When a dilute solid solution of copper in Mo3B2 (space group P4/mbm, No. 127) is calculated with DFT (r2SCAN), the solution energy of Cu is 0.35 eV, the solution energy of Cu referenced to its chemical potential at saturation is 0.35 eV, the misfit volume of Cu is -3.9 Å³ and the excess of the dissolution enthalpy at saturation over its element-referenced value is 0.00 eV.